r2SCAN+rVV10 run on LaAu₂Bi in Fm3̄m finished: bulk modulus = 87 GPa
r²SCAN run on ZrRhGe in Pnma finished: bulk modulus = 178 GPa
r2SCAN+rVV10 run on C₅H₇AgO₂ in P2₁/c finished: bulk modulus = 20 GPa
r²SCAN run on Ta3In in P4/mmm finished: bulk modulus = 170 GPa